We ran r2SCAN on Rh interstitial in a-Si3N4 (charge 0, mean over cells) (remark: not checked against measurements; a learned potential made the glass; the guest binds to a flaw of the glass in some cells; a lower path may be missing) and found that its energy barrier to migrate 10 Å from the most stable site is 3.03 eV.
We ran PBEsol on HSE06 geometries on Ti on Hf's site in HfZrO4 [Pc] (polar orthorhombic phase, Hf and Zr in alternate (001) planes, charge +1, spin 1/2, about C1 symmetry, nucleus: O with 2 Hf at 2.06 to 2.12 Å and 1 Zr at 2.18 Å, 2.72 Å from the atom with the most spin) (remark: a lower, rearranged state exists) and found that its a_iso(¹⁷O) is -4.50 MHz, its ¹⁷O anisotropic HFCC A_aniso (A∥ = A_iso + 2A_aniso) is -10.1 MHz, its oxygen-17 quadrupole coupling constant (QCC) is 0.73 MHz and its Voronoi atomic spin population ρ is 0.064 electrons.
We ran PBE0-D3(BJ)//ωB97X-D3(BJ) on the appearance of Cl⁺ from gaseous NbF4Cl under electron impact (co-products: NbF4 + 2 e⁻) (remark: not checked against measurements) and found that its 0 K thermochemical limit for the reaction is 16.56 eV.
We ran HSE06 on r²SCAN geometries on the 90 O atoms in amorphous phase of In-Ga-Zn-O with 1:1:2 cation stoichiometry (defect-free, quenched sample 3) (remark: such values missed their lab check; a learned potential made the glass) and found that its absolute oxygen-17 quadrupolar coupling C_Q averaged over all oxygen atoms is 3.43 MHz, its mean oxygen-17 quadrupolar coupling magnitude C_Q for the 35 atoms with 3 metal nearest neighbours is 4.65 MHz and its mean oxygen-17 quadrupolar coupling magnitude C_Q for the 55 atoms with 4 metal nearest neighbours is 2.65 MHz.